Calculated properties

formula	symmetry	functional	density of states within about 0.2 eV of the Fermi energy [states/eV per atom]
orthorhombic Nb₅Pd	Cmmm	AM05	0.862